DFT results

At the PBEsol ΔSCF on r2SCAN+rVV10 geometries level, a surface Hf atom (bonded to 6 O, and to N of the adsorbate; 1.8 Å below the adsorbate-free surface's top heavy atom; one of 2 alike) beside the adsorbed product of the step O-Zr(NMe2)3* + H2O → O-Zr(NMe2)2(OH)* + HNMe2 (earlier: Zr(NMe2)4 binds at O-H and loses NMe2 as HNMe2) on monoclinic HfO₂(1̄11) hydroxylated to 2.3 bridged and 2.3 terminal OH groups/nm² (coverage 0.76 × 10¹⁴ cm⁻²) (remark: its lab check passed, but had no case like this; the product may have lower forms; less sure for a transition metal in a compound) shows a binding energy offset of the hafnium 4f7/2 photoemission peak from the substrate's own peak of -0.01 eV.